crystal & symmetry & method & energy separation between the two highest valence bands [eV] \\
\hline
TaGaCa$_2$O$_6$ & C2/m & r2SCAN & 0.14 \\